- HfZrO4 (HZO) (Pc, monoclinic), complex of a F-for-O substitution and a C-for-O substitution (FO–CO), polar orthorhombic phase, Hf and Zr in alternate (001) planes, charge -2, spin 1/2, on the O site with 1 Hf and 2 Zr at a mean 2.11 Å and the O site with 2 Hf and 2 Zr at a mean 2.19 Å, about C1 symmetry, nucleus: F with 2 Zr at 2.14 to 2.37 Å and 1 Hf at 2.27 Å, part of the defect, 2.14 Å from the atom with the most spin: hybrid DFT (HSE06) (remark: in a test radical the isotropic part was over 25% off the all-electron value) principal ¹⁹F hyperfine value (smallest in size) -12.6 MHz, principal ¹⁹F hyperfine value (middle in size) -13.9 MHz, principal ¹⁹F hyperfine value (largest in size) 16.5 MHz, core-polarization part of the isotropic ¹⁹F hyperfine coupling -2.77 MHz
- 4H-silicon carbide, complex of a F-for-C substitution and an As-for-Si substitution (FC–AsSi), 4H polytype, charge +1, spin 1/2, on the hexagonal site of Si and the quasi-cubic site of C, about C1 symmetry, nucleus: F with 2 Si at 1.77 Å, part of the defect, 2.59 Å from the atom with the most spin: hybrid DFT (HSE06) (remark: in a test radical the isotropic part was over 25% off the all-electron value) principal ¹⁹F hyperfine value (smallest in size) 353 MHz, principal ¹⁹F hyperfine value (middle in size) 365 MHz, principal ¹⁹F hyperfine value (largest in size) 474 MHz, core-polarization part of the isotropic ¹⁹F hyperfine coupling -19.6 MHz